First-principles data

| formula | functional | remark | lg(k_des/s⁻¹) at T = 200 °C | lg(k_des/s⁻¹) at T = 300 °C | lg(k_des/s⁻¹) at T = 400 °C |
|---|---|---|---|---|---|
| MoCp2Cl2 adsorbed on Mo(110) | detailed balance with unit sticking on optB88-vdW//rev-vdW-DF2 | the same calculation in rev-vdW-DF2 missed its lab check on binding energies; some starts fell apart, so it may be short-lived | -16.6 | -10.6 | -6.4 |